Computed values

Compound; Symmetry; Case; Theory; Remark; E_surf [J/m²]
(11-20)-oriented Ti4AlC2S surface; P-6m2; 4.7 Å thick layer; DFT (LDA); doubtful: it includes the strain energy of another functional's geometry; 2.73
(110)-oriented SrMg2CrN4 surface; Pmn2_1; 8.8 Å thick layer; HISS; doubtful: it includes the strain energy of another functional's geometry; 1.08